Relaxed structures from a DFT study of an O vacancy near the interface of GeO2 on Ge(110)

They can include metastable forms and reference structures, such as a clean host or a free molecule. Learned potentials proposed many of the starting structures, and made any amorphous part.

A periodic cell (Ge127H4O70, charge +1, net moment 1 μB), relaxed in r2SCAN:
201
Lattice="11.3532 0 0 0 12.0419 0 -0.2367 0.3268 27.2834" pbc="T T T"
Ge 2.779 2.103 0.665
Ge 8.495 6.111 0.716
Ge 1.345 0.123 0.8
Ge 7.289 3.961 0.803
Ge 1.31 4.068 0.84
Ge 2.611 6.164 0.753
Ge 2.674 10.058 0.78
Ge 8.414 10.109 0.782
Ge 7.083 0.106 0.907
Ge 8.67 1.929 0.949
Ge 1.187 8.135 1.035
Ge 7.081 8.095 1.026
Ge 4.249 2.115 2.689
Ge 5.725 4.088 2.749
Ge 4.233 6.099 2.701
Ge 5.594 0.061 2.831
Ge 9.88 6.095 2.812
Ge 4.17 10.098 2.801
Ge 9.822 10.138 2.825
Ge -0.003 4.108 2.915
Ge 0.017 12.069 2.881
Ge 10.01 2.067 2.952
Ge 5.638 8.104 2.975
Ge 11.231 8.129 3.043
Ge 7.016 0.088 4.843
Ge 2.831 2.09 4.752
Ge 7.039 4.096 4.834
Ge 2.847 6.092 4.788
Ge 8.468 6.088 4.845
Ge 1.424 0.064 4.873
Ge 8.473 2.078 4.861
Ge 1.417 4.109 4.892
Ge 1.393 8.096 4.94
Ge 2.822 10.088 4.857
Ge 8.452 10.131 4.862
Ge 7.048 8.11 4.966
Ge 4.202 2.097 6.816
Ge 4.224 6.109 6.847
Ge 5.631 0.085 6.862
Ge 9.895 2.094 6.868
Ge -0.027 4.095 6.888
Ge 5.641 4.089 6.853
Ge 9.884 6.101 6.876
Ge -0.042 8.096 6.921
Ge 4.225 10.111 6.873
Ge 9.888 10.12 6.859
Ge -0.029 12.119 6.864
Ge 5.65 8.099 6.977
Ge 2.78 2.089 8.84
Ge 8.493 2.091 8.88
Ge 1.366 4.117 8.914
Ge 7.059 4.1 8.868
Ge 2.801 6.106 8.865
Ge 8.492 6.096 8.918
Ge 1.361 8.105 8.921
Ge 2.787 10.105 8.867
Ge 8.482 10.107 8.887
Ge 1.36 12.126 8.887
Ge 7.065 12.135 8.85
Ge 7.059 8.103 8.993
Ge 4.203 2.093 10.844
Ge 4.229 10.105 10.848
Ge 5.627 12.114 10.828
Ge 9.902 2.127 10.893
Ge -0.038 4.124 10.944
Ge 5.618 4.096 10.851
Ge 4.2 6.103 10.896
Ge 9.889 10.102 10.895
Ge -0.055 12.119 10.906
Ge 9.853 6.125 10.987
Ge -0.021 8.108 10.953
Ge 5.643 8.097 11.03
Ge 7.138 12.123 12.741
Ge 8.427 2.13 12.847
Ge 2.78 2.066 12.851
Ge 6.93 4.116 12.91
Ge 2.792 6.087 12.917
Ge 1.461 8.149 12.923
Ge 2.926 10.145 12.895
Ge 8.495 10.078 12.913
Ge 1.411 12.081 12.869
Ge 1.344 4.072 12.98
Ge 8.378 6.113 13.007
Ge 6.97 8.156 13.153
Ge 5.869 0.284 14.769
Ge 4.197 2.052 14.849
Ge -0.067 12.049 14.819
Ge 9.788 1.927 14.856
Ge 11.156 3.958 14.945
Ge 5.454 4.153 14.919
Ge 9.914 6.077 14.944
Ge -0.027 8.073 14.867
Ge 9.909 10.052 14.903
Ge 4.335 10.412 14.944
Ge 4.118 6.238 14.995
Ge 5.468 8.262 15.271
O 2.97 10.765 16.024
O 6.782 3.972 16.098
H 9.019 10.049 16.149
O 6.988 0.435 16.188
O 3.2 1.667 16.274
O 2.916 6.193 16.313
O 0.723 0.203 16.399
O 0.766 3.901 16.442
O 0.794 8.165 16.445
O 9.046 6.38 16.477
Ge 8.464 1.238 16.811
Ge 2.42 12.23 16.805
O 6.044 8.123 16.963
H 6.229 11.464 17.243
Ge 2.026 7.311 17.32
O 5.496 10.856 17.486
Ge 6.906 3.758 17.829
O 8.048 2.466 18.014
O 9.097 12.096 17.974
Ge 0.162 3.579 18.051
O 2.989 8.546 18.078
O 10.915 1.967 18.162
Ge 9.111 5.9 18.155
Ge 6.009 9.369 18.233
O 5.405 3.225 18.544
O 10.253 4.66 18.545
O 7.527 5.229 18.528
O 2.623 12.233 18.522
O 1.298 6.358 18.585
O 7.642 9.405 18.857
O 1.524 3.617 19.123
Ge 10.134 0.792 19.217
O 9.447 7.251 19.212
O 3.831 5.302 19.457
Ge 2.092 5.182 19.62
O -0.027 11.6 19.623
O 5.019 9.228 19.664
Ge 3.315 8.927 19.764
Ge 1.69 11.727 19.909
Ge 4.791 3.95 20.014
Ge 8.224 8.221 20
O 6.878 7.184 20.409
O 2.285 10.168 20.415
O 6.204 4.363 20.946
O 3.146 7.632 20.909
O 3.679 3.064 21
O 1.909 0.854 21.183
O 1.522 5.412 21.245
O 7.466 0.827 21.304
Ge 9.09 1.504 21.39
O 8.776 9.033 21.449
Ge 6.719 5.905 21.562
O 4.657 0.48 21.658
O 8.98 3.208 21.792
Ge 3.334 1.589 21.858
Ge 1.983 6.916 21.985
O 0.545 7.877 22.193
O 6.29 10.425 22.208
Ge 6.233 12.177 22.323
O 8.202 5.707 22.479
O 5.392 6.437 22.58
O 10.041 0.948 22.767
Ge 7.717 9.566 22.757
O 0.031 10.526 22.966
Ge 8.741 4.201 23.212
O 2.883 1.895 23.518
O 2.708 6.482 23.516
Ge 0.251 8.917 23.556
O 8.555 10.773 23.669
Ge 10.122 11.518 23.667
O 7.254 8.253 23.788
O 6.37 0.767 23.953
Ge 5.798 7.321 24.017
O 10.231 4.515 24.089
O 7.473 3.671 24.315
O 4.599 3.906 24.296
O 10.147 8.403 24.42
O 4.485 8.358 24.565
Ge 3.106 3.113 24.75
O 1.584 8.754 24.713
O 1.789 4.277 24.827
Ge 2.056 7.065 25.013
H 3.969 12.225 24.995
O 0.193 2.152 25.111
Ge 6.072 4.401 25.089
Ge 0.088 3.91 25.198
O 6.229 6.137 25.221
Ge 5.441 12.156 25.302
O 10.497 11.666 25.359
O 0.455 6.387 25.463
O 6.007 10.496 25.58
Ge 10.454 7.463 25.865
Ge 4.793 9.313 26.008
Ge 10.869 1.053 26.306
O 3.283 2.332 26.317
O 9.09 6.541 26.409
O 3.091 6.774 26.39
O 3.407 10.217 26.571
O 5.884 0.937 26.777
O 9.344 1.825 26.761
O 5.923 3.932 26.759
H 9.062 10.423 26.825
O 11.108 4.23 26.91
O 5.447 8.244 27.203
O 10.931 8.54 27.162

A periodic cell (Ge127H4O70, charge +2), relaxed in r2SCAN:
201
Lattice="11.3532 0 0 0 12.0419 0 -0.2367 0.3268 27.2834" pbc="T T T"
Ge 2.793 2.112 0.648
Ge 8.506 6.122 0.697
Ge 2.621 6.176 0.739
Ge 1.352 0.138 0.781
Ge 7.295 3.975 0.787
Ge 1.319 4.08 0.824
Ge 2.681 10.069 0.759
Ge 8.426 10.12 0.765
Ge 7.089 0.12 0.889
Ge 8.681 1.939 0.937
Ge 1.19 8.148 1.021
Ge 7.089 8.11 1.011
Ge 4.26 2.13 2.674
Ge 5.737 4.097 2.738
Ge 4.241 6.115 2.689
Ge 5.605 0.067 2.817
Ge 9.888 6.112 2.8
Ge 4.175 10.11 2.784
Ge 9.83 10.153 2.811
Ge 0.03 0.035 2.863
Ge 10.021 2.083 2.941
Ge 0.011 4.117 2.903
Ge 5.653 8.113 2.966
Ge 11.243 8.138 3.034
Ge 2.846 2.098 4.736
Ge 7.024 0.103 4.827
Ge 7.047 4.111 4.824
Ge 2.861 6.101 4.778
Ge 8.483 6.095 4.835
Ge 2.834 10.094 4.843
Ge 1.431 0.082 4.859
Ge 8.487 2.085 4.85
Ge 1.425 4.126 4.882
Ge 1.399 8.111 4.935
Ge 8.467 10.137 4.852
Ge 7.056 8.126 4.959
Ge 4.211 2.113 6.805
Ge 5.654 4.097 6.845
Ge 4.231 6.126 6.84
Ge -0.013 0.084 6.856
Ge 5.646 0.09 6.851
Ge 9.905 2.109 6.861
Ge -0.012 4.102 6.881
Ge 9.891 6.118 6.871
Ge -0.028 8.104 6.919
Ge 4.231 10.128 6.862
Ge 9.897 10.136 6.852
Ge 5.663 8.106 6.973
Ge 7.073 0.109 8.843
Ge 2.797 2.094 8.832
Ge 8.508 2.098 8.873
Ge 1.378 4.132 8.908
Ge 7.065 4.115 8.864
Ge 2.816 6.113 8.861
Ge 8.503 6.103 8.915
Ge 1.369 8.121 8.922
Ge 2.803 10.11 8.863
Ge 8.496 10.115 8.885
Ge 1.371 12.14 8.881
Ge 7.064 8.122 8.993
Ge 4.212 2.108 10.842
Ge 5.643 12.12 10.826
Ge 9.914 2.14 10.888
Ge -0.022 4.13 10.939
Ge 5.632 4.103 10.851
Ge 4.208 6.119 10.896
Ge 4.236 10.122 10.851
Ge 9.897 10.118 10.895
Ge -0.038 12.124 10.904
Ge 9.861 6.14 10.987
Ge -0.007 8.116 10.959
Ge 5.658 8.105 11.035
Ge 7.149 12.138 12.741
Ge 2.794 2.072 12.85
Ge 8.446 2.137 12.845
Ge 6.941 4.128 12.91
Ge 2.801 6.095 12.914
Ge 1.474 8.169 12.928
Ge 8.509 10.085 12.919
Ge 2.949 10.153 12.906
Ge 1.421 12.092 12.871
Ge 1.352 4.086 12.979
Ge 8.394 6.118 13.007
Ge 6.982 8.166 13.157
Ge 5.887 0.299 14.774
Ge -0.055 12.058 14.824
Ge 9.797 1.939 14.859
Ge 4.204 2.064 14.852
Ge 11.168 3.965 14.948
Ge 5.469 4.162 14.922
Ge 9.928 6.09 14.948
Ge -0.009 8.084 14.874
Ge 9.921 10.063 14.909
Ge 4.12 6.246 14.995
Ge 4.36 10.425 14.965
Ge 5.481 8.261 15.28
O 2.976 10.777 16.015
O 6.797 3.993 16.096
O 6.989 0.472 16.196
H 9.031 10.055 16.156
O 3.209 1.674 16.272
O 2.911 6.202 16.299
O 0.734 0.214 16.399
O 0.774 3.914 16.442
O 0.81 8.185 16.449
O 9.062 6.391 16.477
Ge 8.475 1.256 16.818
Ge 2.429 12.238 16.81
O 6.047 8.107 16.97
H 6.231 11.464 17.247
Ge 2.037 7.32 17.325
O 5.507 10.829 17.434
Ge 6.918 3.778 17.83
O 8.067 2.491 18.013
O 9.104 12.109 17.971
Ge 0.17 3.588 18.053
O 3.014 8.548 18.075
O 10.919 1.977 18.15
Ge 9.125 5.916 18.159
Ge 6.02 9.363 18.231
O 5.416 3.239 18.533
O 10.262 4.672 18.543
O 7.537 5.252 18.523
O 2.64 12.237 18.524
O 1.306 6.364 18.581
O 7.655 9.415 18.845
O 1.532 3.623 19.121
Ge 10.146 0.802 19.216
O 9.463 7.269 19.209
O 3.839 5.311 19.444
Ge 2.103 5.188 19.618
O -0.015 11.609 19.611
O 5.03 9.257 19.663
Ge 3.329 8.938 19.763
Ge 1.7 11.733 19.91
Ge 4.801 3.961 20.006
Ge 8.239 8.238 19.997
O 6.889 7.205 20.402
O 2.289 10.171 20.41
O 6.217 4.377 20.932
O 3.165 7.638 20.904
O 3.689 3.078 20.992
O 1.918 0.864 21.178
O 1.535 5.421 21.243
O 7.477 0.841 21.294
Ge 9.1 1.517 21.386
O 8.787 9.053 21.444
Ge 6.731 5.919 21.549
O 4.667 0.492 21.648
Ge 3.344 1.601 21.849
O 8.995 3.222 21.78
Ge 1.998 6.927 21.978
O 0.561 7.89 22.184
O 6.3 10.438 22.204
Ge 6.244 12.191 22.311
O 8.215 5.724 22.465
O 5.405 6.444 22.573
O 10.048 0.962 22.765
Ge 7.726 9.58 22.753
O 0.042 10.54 22.958
Ge 8.755 4.218 23.198
O 2.891 1.908 23.51
O 2.721 6.492 23.511
Ge 0.264 8.931 23.543
O 8.565 10.782 23.67
Ge 10.13 11.528 23.658
O 7.264 8.266 23.785
O 6.381 0.78 23.944
Ge 5.81 7.332 24.007
O 10.243 4.538 24.079
O 7.489 3.687 24.304
O 4.613 3.917 24.284
O 10.159 8.413 24.407
O 4.495 8.368 24.556
Ge 3.119 3.127 24.736
O 1.589 8.766 24.711
O 1.804 4.292 24.828
Ge 2.067 7.079 25.003
H 3.977 12.232 24.984
O 0.201 2.169 25.094
Ge 6.086 4.414 25.073
Ge 0.1 3.928 25.182
O 6.235 6.15 25.218
Ge 5.45 12.168 25.287
O 10.507 11.678 25.352
O 0.469 6.397 25.465
O 6.019 10.51 25.581
Ge 10.464 7.473 25.849
Ge 4.802 9.325 25.994
Ge 10.878 1.07 26.285
O 3.296 2.346 26.306
O 9.098 6.55 26.394
O 3.102 6.794 26.384
O 3.414 10.23 26.556
O 5.939 3.936 26.745
O 5.889 0.95 26.767
O 9.355 1.839 26.753
H 9.078 10.449 26.811
O 11.118 4.234 26.9
O 5.446 8.262 27.204
O 10.927 8.542 27.161

A periodic cell (Ge127H4O70, charge +2), relaxed in r2SCAN:
201
Lattice="11.3532 0 0 0 12.0419 0 -0.2367 0.3268 27.2834" pbc="T T T"
Ge 2.784 2.154 0.712
Ge 8.462 6.179 0.684
Ge 2.7 10.16 0.721
Ge 2.648 6.209 0.752
Ge 8.461 10.167 0.8
Ge 1.354 0.186 0.87
Ge 7.177 0.19 0.896
Ge 8.703 2.039 0.933
Ge 7.245 4.037 0.896
Ge 1.341 4.126 0.878
Ge 1.235 8.198 0.969
Ge 7.073 8.19 0.976
Ge 4.272 2.168 2.705
Ge 4.259 6.143 2.705
Ge 5.597 0.114 2.76
Ge 5.734 4.144 2.841
Ge 9.892 6.164 2.767
Ge 4.182 10.141 2.755
Ge 9.859 10.182 2.835
Ge 0.009 0.094 2.919
Ge 10.036 2.148 2.937
Ge 0.011 4.188 2.925
Ge 5.647 8.159 2.937
Ge 11.276 8.188 2.99
Ge 7.04 0.125 4.78
Ge 2.838 2.141 4.751
Ge 8.484 2.127 4.834
Ge 2.867 6.145 4.782
Ge 8.492 6.148 4.818
Ge 2.838 10.139 4.822
Ge 8.463 10.173 4.841
Ge 1.448 0.105 4.882
Ge 7.08 4.144 4.879
Ge 1.443 4.16 4.885
Ge 1.421 8.137 4.905
Ge 7.067 8.149 4.928
Ge 5.649 0.125 6.801
Ge 4.232 2.13 6.795
Ge 9.924 2.121 6.828
Ge 4.257 6.142 6.828
Ge 9.915 6.136 6.842
Ge 4.254 10.141 6.83
Ge 9.916 10.149 6.826
Ge -0.013 0.115 6.862
Ge -0.014 4.137 6.862
Ge 5.661 4.132 6.869
Ge -0.021 8.138 6.88
Ge 5.67 8.141 6.939
Ge 7.096 0.111 8.785
Ge 2.799 2.124 8.808
Ge 8.513 2.119 8.826
Ge 2.823 6.136 8.833
Ge 2.807 10.132 8.821
Ge 8.505 10.136 8.839
Ge 1.394 4.141 8.874
Ge 7.094 4.121 8.862
Ge 8.513 6.129 8.881
Ge 1.393 8.123 8.875
Ge 7.093 8.125 8.946
Ge 1.396 12.147 8.874
Ge 4.237 2.107 10.796
Ge 9.937 2.143 10.825
Ge 5.648 4.117 10.838
Ge 4.263 10.109 10.79
Ge 9.93 10.107 10.835
Ge 5.643 12.132 10.75
Ge -0.016 4.152 10.893
Ge 4.238 6.112 10.853
Ge 9.883 6.138 10.94
Ge 0.007 8.118 10.902
Ge -0.039 12.139 10.886
Ge 5.671 8.112 10.975
Ge 8.434 2.138 12.742
Ge 7.156 12.118 12.656
Ge 2.807 2.094 12.797
Ge 2.923 10.129 12.818
Ge 8.516 10.084 12.823
Ge 1.463 12.092 12.847
Ge 1.386 4.097 12.913
Ge 6.966 4.128 12.897
Ge 2.86 6.092 12.891
Ge 1.49 8.118 12.877
Ge 8.423 6.121 12.974
Ge 7.008 8.153 13.095
Ge 5.854 0.239 14.659
Ge 9.821 1.985 14.728
Ge -0.108 12.031 14.727
Ge 4.235 2.054 14.771
Ge 0.02 8.052 14.829
Ge 9.914 9.992 14.82
Ge 4.336 10.36 14.827
Ge 11.22 3.988 14.872
Ge 5.517 4.133 14.928
Ge 9.926 6.078 14.942
Ge 4.183 6.226 14.989
Ge 5.534 8.264 15.222
O 7.03 0.297 16.05
H 8.994 9.937 16.036
O 2.993 10.732 15.986
O 6.811 3.835 16.133
O 3.17 1.659 16.181
O 0.878 3.748 16.332
O 2.975 6.199 16.31
O 0.84 8.185 16.418
O 8.993 6.34 16.454
O 0.748 12.164 16.526
Ge 8.455 1.212 16.59
Ge 2.592 12.197 16.796
O 6.167 8.206 16.905
H 6.277 11.465 17.19
Ge 2.071 7.327 17.287
O 9.391 11.931 17.393
O 5.586 10.944 17.66
Ge 6.967 3.575 17.854
Ge 10.958 0.317 17.967
O 8.011 2.187 17.977
Ge 0.279 3.546 17.953
Ge 9.133 5.815 18.113
O 3.016 8.577 18.059
Ge 6.115 9.387 18.221
O 10.916 2 18.286
O 10.383 4.654 18.375
O 2.771 0.234 18.514
O 5.478 3.106 18.636
O 7.634 5.016 18.573
O 1.37 6.379 18.573
O 7.726 9.353 18.92
O 1.622 3.612 19.044
O 9.46 7.137 19.213
O 0.21 11.4 19.274
O 3.889 5.24 19.473
Ge 2.143 5.18 19.589
O 5.12 9.132 19.64
Ge 3.419 8.847 19.742
Ge 1.855 11.641 19.87
Ge 4.831 3.891 20.049
Ge 8.253 8.107 20.022
O 6.915 7.055 20.409
O 2.486 10.144 20.452
O 3.197 7.556 20.873
O 3.744 2.928 21
O 1.861 0.783 21.142
O 6.159 4.336 21.078
O 7.442 0.649 21.228
O 1.56 5.386 21.22
O 8.809 8.847 21.519
Ge 6.666 5.889 21.659
O 4.487 12.294 21.766
Ge 3.258 1.526 21.874
Ge 2.021 6.888 21.97
O 0.618 7.915 22.142
Ge 6.119 11.888 22.071
O 6.3 10.183 22.18
O 8.348 3.093 22.425
Ge 8.224 1.409 22.615
O 5.339 6.528 22.607
O 8.09 5.739 22.689
Ge 7.778 9.408 22.821
O 9.817 0.918 23.05
O 0.033 10.541 22.994
O 2.827 1.863 23.521
O 2.722 6.485 23.518
Ge 0.292 8.905 23.533
O 6.709 0.77 23.62
Ge 8.558 4.35 23.637
O 8.55 10.693 23.685
Ge 10.129 11.418 23.824
O 7.231 8.214 23.939
Ge 5.688 7.391 24.071
O 10.2 4.524 24.17
O 4.588 3.812 24.377
O 10.169 8.396 24.369
O 4.435 8.54 24.516
H 4.343 0.659 24.66
O 1.598 8.755 24.711
Ge 3.045 3.068 24.786
O 1.765 4.267 24.816
O 7.434 3.895 24.898
Ge 2.058 7.06 25.018
O 0.195 2.153 25.138
Ge 5.713 0.339 25.183
Ge 0.079 3.911 25.263
O 5.944 6.245 25.346
Ge 5.846 4.512 25.365
O 0.449 6.39 25.433
O 6.036 10.672 25.358
O 10.544 11.616 25.487
Ge 10.451 7.47 25.846
Ge 4.793 9.551 25.915
O 3.237 2.265 26.331
Ge 10.887 1.076 26.374
O 9.064 6.564 26.359
O 3.116 6.752 26.362
O 3.469 10.529 26.496
O 6.267 1.14 26.591
O 9.345 1.873 26.725
H 9.099 10.451 26.841
O 5.632 4.117 27.037
O -0.234 4.258 26.958
O 5.446 8.506 27.122
O 10.945 8.553 27.121

A periodic cell (Ge127H4O70, charge +1, net moment 1 μB), relaxed in r2SCAN:
201
Lattice="11.3532 0 0 0 12.0419 0 -0.2367 0.3268 27.2834" pbc="T T T"
Ge 2.781 2.129 0.699
Ge 1.313 0.178 0.765
Ge 7.264 3.987 0.832
Ge 8.479 6.132 0.75
Ge 2.627 6.191 0.778
Ge 2.627 10.1 0.808
Ge 8.392 10.138 0.759
Ge 7.053 0.125 0.926
Ge 8.642 1.941 0.915
Ge 1.334 4.095 0.909
Ge 7.07 8.117 1.028
Ge 1.18 8.155 1.044
Ge 4.257 2.119 2.71
Ge 4.245 6.11 2.716
Ge 5.721 4.099 2.784
Ge 9.873 6.101 2.828
Ge 4.157 10.112 2.807
Ge 9.813 10.148 2.802
Ge -0.007 0.053 2.858
Ge 5.585 0.069 2.854
Ge 9.991 2.084 2.92
Ge -0.016 4.123 2.944
Ge 5.631 8.129 2.977
Ge 11.213 8.14 3.04
Ge 7.022 0.086 4.847
Ge 2.819 2.099 4.755
Ge 8.464 2.087 4.842
Ge 2.84 6.102 4.789
Ge 8.451 10.141 4.844
Ge 1.415 0.067 4.853
Ge 1.418 4.11 4.901
Ge 7.043 4.096 4.854
Ge 8.454 6.1 4.85
Ge 1.391 8.097 4.929
Ge 2.806 10.1 4.855
Ge 7.05 8.118 4.961
Ge 5.626 0.088 6.849
Ge 4.205 2.089 6.808
Ge 9.901 2.088 6.837
Ge 4.232 6.105 6.837
Ge 9.899 10.113 6.834
Ge -0.033 0.082 6.853
Ge -0.034 4.101 6.88
Ge 5.635 4.09 6.86
Ge 9.888 6.096 6.864
Ge -0.044 8.097 6.906
Ge 4.226 10.106 6.858
Ge 5.646 8.107 6.962
Ge 2.778 2.089 8.823
Ge 8.491 2.086 8.838
Ge 2.806 6.103 8.849
Ge 2.782 10.1 8.844
Ge 7.075 12.119 8.822
Ge 1.374 4.108 8.888
Ge 7.067 4.086 8.864
Ge 8.488 6.094 8.899
Ge 1.371 8.087 8.899
Ge 8.487 10.103 8.852
Ge 1.371 12.115 8.877
Ge 7.07 8.092 8.966
Ge 4.214 2.076 10.815
Ge 9.914 2.114 10.837
Ge 4.24 10.081 10.81
Ge 5.624 12.102 10.784
Ge -0.037 4.122 10.902
Ge 5.628 4.085 10.852
Ge 4.22 6.083 10.871
Ge -0.013 8.087 10.926
Ge 9.912 10.077 10.851
Ge -0.058 12.111 10.898
Ge 9.861 6.107 10.955
Ge 5.652 8.085 10.996
Ge 7.142 12.093 12.685
Ge 2.788 2.066 12.818
Ge 8.421 2.112 12.762
Ge 2.909 10.104 12.839
Ge 8.505 10.059 12.845
Ge 1.362 4.069 12.918
Ge 6.944 4.099 12.917
Ge 2.834 6.062 12.905
Ge 1.473 8.095 12.901
Ge 1.443 12.064 12.865
Ge 8.4 6.094 12.983
Ge 6.991 8.13 13.113
Ge 5.845 0.218 14.688
Ge 9.808 1.966 14.75
Ge 4.219 2.029 14.794
Ge 9.902 9.976 14.845
Ge -0.116 12.014 14.76
Ge 11.197 3.977 14.873
Ge 9.899 6.063 14.945
Ge 0.002 8.031 14.854
Ge 4.324 10.34 14.85
Ge 5.498 4.11 14.959
Ge 4.157 6.203 14.999
Ge 5.505 8.232 15.23
O 2.946 10.715 15.964
O 7.012 0.29 16.084
H 8.977 9.921 16.058
O 3.16 1.627 16.202
O 6.792 3.821 16.162
O 0.883 3.768 16.312
O 2.967 6.218 16.333
O 8.949 6.326 16.442
O 0.801 8.149 16.451
Ge 8.448 1.195 16.615
O 0.737 12.152 16.55
Ge 2.581 12.164 16.823
O 6.075 8.136 16.93
H 6.208 11.437 17.199
Ge 2.058 7.33 17.325
O 9.396 11.925 17.417
O 5.481 10.871 17.544
Ge 0.289 3.574 17.941
Ge 6.972 3.564 17.886
Ge 10.954 0.34 18.001
O 8.013 2.176 17.995
Ge 9.127 5.838 18.114
O 2.957 8.611 18.097
O 10.884 2.038 18.224
Ge 6.041 9.36 18.212
O 10.414 4.71 18.346
O 2.782 12.238 18.533
O 7.656 5.003 18.59
O 1.392 6.358 18.608
O 5.493 3.092 18.68
O 7.679 9.392 18.83
O 1.652 3.598 19.005
O 9.448 7.2 19.165
O 0.214 11.446 19.312
O 3.935 5.252 19.45
Ge 2.193 5.147 19.592
O 5.08 9.134 19.653
Ge 3.378 8.865 19.786
Ge 1.861 11.675 19.924
Ge 8.229 8.178 19.963
Ge 4.861 3.908 20.087
O 6.896 7.091 20.274
O 2.454 10.161 20.505
O 3.153 7.554 20.891
O 3.694 3.048 21.034
O 1.874 0.854 21.149
O 6.207 4.371 21.087
O 1.614 5.31 21.225
O 8.751 8.948 21.443
O 7.39 1.024 21.562
Ge 6.695 5.968 21.573
O 4.536 0.402 21.668
Ge 3.281 1.592 21.888
Ge 2.017 6.819 21.991
O 9.016 3.293 22.188
O 0.555 7.744 22.182
O 6.325 10.441 22.172
Ge 6.115 12.171 22.356
O 10.161 0.763 22.453
O 8.157 5.895 22.544
O 5.378 6.611 22.53
Ge 8.626 1.65 22.705
Ge 7.754 9.597 22.75
O 0.117 10.405 22.896
Ge 8.72 4.49 23.421
O 2.824 1.925 23.535
O 2.736 6.427 23.532
Ge 0.274 8.808 23.533
O 8.658 10.769 23.643
Ge 10.263 11.472 23.564
O 7.234 8.364 23.855
O 6.169 0.752 24
Ge 5.772 7.43 24.009
O 4.575 3.93 24.314
O 10.209 4.853 24.262
O 10.169 8.319 24.4
O 7.464 3.871 24.497
O 4.437 8.429 24.563
O 1.602 8.688 24.689
Ge 3.077 3.144 24.771
O 1.778 4.32 24.871
O -0.01 2.314 25.004
Ge 2.097 7.021 25.039
H 3.822 12.207 25.123
Ge 5.976 4.511 25.18
O 6.137 6.244 25.225
O 10.649 11.723 25.244
Ge 0.061 4.062 25.268
Ge 5.299 12.169 25.399
O 0.502 6.378 25.581
O 5.934 10.535 25.658
Ge 10.464 7.452 25.896
Ge 4.739 9.319 26.051
Ge 10.856 1.13 26.224
O 3.237 2.341 26.32
O 9.091 6.549 26.445
O 3.136 6.749 26.41
O 3.326 10.187 26.586
O 9.272 1.737 26.726
O 5.801 0.984 26.832
O 5.79 4.066 26.847
H 9.032 10.449 26.796
O 11.109 4.215 27.001
O 10.94 8.578 27.145
O 5.418 8.247 27.225
